First-principles data

Calculations on CsIF2 (space group P6_3/mmc) with r²SCAN yield an elastic constant C44 of -0.26 GPa.